Calculated properties

compound, symmetry, case, functional, remark, result
the gas-phase reaction Mo((CH3)3CN)2(N(CH3)2)2 → Mo((CH3)3CN)(N(CH3)2)2 + (CH3)3CN, -, -, rev-vdW-DF2//PBE0-D3(BJ), "not checked against measurements; a ground state's spin is unsure; a species has a lower, rearranged form", reaction enthalpy at 298 K 497.0 kJ/mol
(111)-oriented CdTe surface, "F-43m, #216", "top Te atom on the Te termination, 18.9 Å thick (1×1) slab with opposite Cd and Te terminations, cut between layers 2.84 Å apart and relaxed", DFT (r2SCAN), may depend on the slab's thickness, outward displacement from the bulk site 0.11 Å; lateral displacement from the bulk site 0.01 Å; Bader charge -0.49 e; shortest Te-Cd distance 2.832 Å
pre-reactive complex in the gas-phase reaction of HfI4 with SiCl(OSiH3)3 to give HfClI3 and SiI(OSiH3)3, -, singlet; second reactant: a molecular model of a chloride; surface modeled: silica, PBE0-D3(BJ)//ωB97X-D3(BJ), not checked against measurements, enthalpy at 298 K relative to the separated reactants -37.4 kJ/mol
"NH2 adsorbed on bare θ-TaN(0001), ending in Ta", -, "coverage 1.12 per nm², reacted: split into NH (on Ta) and H (on Ta), 1 N-H bond opened", r2SCAN+rVV10, "this method missed its lab check; the surface is metastable, as it has a lower form; other products may be lower", reactive adsorption energy from the gas (negative if exothermic) -6.61 eV
two-atom system of uncharged Tc and Au in free space, -, "zero of energy at infinitely separated atoms, lowest electronic state obtained", scalar-relativistic ωB97M-V, not checked against measurements, interaction energy (0.9 Å apart) 425.3 eV; interaction energy (1 Å apart) 259.4 eV; interaction energy (1.1 Å apart) 161.2 eV; interaction energy (1.2 Å apart) 101.6 eV; interaction energy (1.3 Å apart) 64.78 eV; interaction energy (1.4 Å apart) 41.69 eV
gaseous B(NH2)2⁺, -, "singlet, cation of: diamidoboron", ωB97X-D3(BJ), -, Hirshfeld charge on the B atom 0.50 e; Hirshfeld charge on each amido ligand 0.25 e
two-atom system of uncharged P and Ar in free space, -, "lowest state found, φ defined by V(r) = (Z_1Z_2e²/4πε_0r)φ(r)", scalar-relativistic r2SCAN, not checked against measurements, screening function (2.8 Å apart) 0.000240; screening function (3 Å apart) 0.000129; screening function (3.25 Å apart) 5.36e-05; screening function (3.5 Å apart) 1.74e-05
gaseous CH2, -, name: methylene, PBE0-D3(BJ)//ωB97X-D3(BJ), not checked against measurements, vertical ionization energy 10.53 eV; vertical electron affinity 0.07 eV; anion vertical detachment energy 0.94 eV
clean copper (111) surface, -, "reaction Hf(MeCp)2Me(OMe) → Hf(MeCp)2(OMe)* + Me* (Hf(MeCp)2Me(OMe) = methoxo(methyl)bis(methylcyclopentadienyl)hafnium) at a full inhibitor layer of butanethiol (bound by BuSH → C4H9S* + ½ H2; 6.1 per nm²), supercell area of 1.48 nm²", optB88-vdW//r2SCAN+rVV10, "not checked against measurements; a product has no bond to the surface, and might desorb; a surface atom is drawn up, over an unknown barrier", reaction energy (from the separated reactants to the adsorbed products) 1.64 eV
interstitial O2 molecule in amorphous In-Ga-Zn oxide (In:Ga:Zn = 5:1:6), -, averaged over void-adjacent sites, DFT (r2SCAN), "a learned potential made the glass; not checked against measurements, and a related check on crystals missed", effective correlation energy U 0.33 eV
the gas-phase dissociation RhOF → RhO + F, -, -, r2SCAN-D4//ωB97X-D3(BJ), not checked against measurements, bond dissociation energy at 0 K 4.15 eV
gaseous HfEt(NMe2)2, -, name: bis(dimethylamido)(ethyl)hafnium, ωB97X-D3(BJ), -, Hirshfeld charge on the Hf atom 0.54 e; Hirshfeld charge on the ethyl ligand -0.23 e; Hirshfeld charge on each dimethylamido ligand -0.16 e; Hirshfeld spin population on the Hf atom 0.92; Hirshfeld spin population on the ethyl ligand 0.04; Hirshfeld spin population on each dimethylamido ligand 0.02
a Ga vacancy with added H near the interface of amorphous HfO2 on amorphous InGa3Zn2O8, -, 3.0 Å into the amorphous InGa3Zn2O8 from interface 1, hybrid DFT (HSE06), one site in one model; a metastable level; the glass itself may hold the carrier; the passivant doesn't stay bonded at the defect; includes a wider rearrangement of the stack; its depth differs with its charge; this method missed its lab check, transition level above valence band of amorphous InGa3Zn2O8 (+1/0) 2.21 eV
substitutional defect In_Bi in an unsupported BiOCl sheet one monolayer thick, -, -, r2SCAN+rVV10 with spin–orbit coupling, such values missed their lab check, transition level above valence band (+2/0) -0.25 eV; transition level below conduction band (+2/0) 3.09 eV; transition level relative to the vacuum level (+2/0) -7.98 eV; transition level above valence band (0/-2) 2.94 eV; transition level below conduction band (0/-2) -0.09 eV; transition level relative to the vacuum level (0/-2) -4.80 eV
interstitial Sn in amorphous AlN, -, "net charge +4, Fermi energy at midgap, cell average over ground-state sites", DFT (r2SCAN), not checked against measurements; a learned potential made the glass, solution energy (against bulk Sn) 5.21 eV; solution energy (against a free Sn atom) 2.08 eV
polar Pca2₁ phase of ZrO2 with 6.25 cat.% Gd and compensating vacancies on 1.56% of O sites, -, "film orientation (001), biaxial strain +3%, alloy model: one Zr30Gd2O63 SQS, domain state: single, tensor axes: 1 = long axis, 3 = P direction from the fluorite reference", DFT (LDA), not checked against measurements, elastic constant C44 72 GPa; elastic constant C55 61 GPa; elastic constant C66 87 GPa